{"compound": "GaAl₅As₆", "space_group": "Pmm2", "system": "V_As⁰ defect (site 2 of 4), supercell of 24 atoms", "method": "DFT (PBEsol)", "remark": "doubtful", "net magnetic moment of the simulation cell (spin only) [μB]": 0.224, "largest local magnetic moment (spin contribution) [μB]": 0.020}
{"compound": "rock-salt ScN", "system": "(001)-oriented surface, 11.3-Å-thick slab", "method": "DFT (PBE)", "surface formation energy [J/m²]": 1.18}